Computed values

formula & space group & method & volume per atom [Å3/atom] \\
\hline
FrRbAu2 & Amm2 & r²SCAN & 38.9 \\